DFT results

Cd2Hg2SeTe3 (P3m1) by PBE0 -> calculated smallest direct gap 0.933 eV